Calculated properties

Ir₃Fe₂ (R3̄m, No. 166)
functional: SevenNet-l3i5 (machine-learned potential)
V/N: 12.9 Å³/atom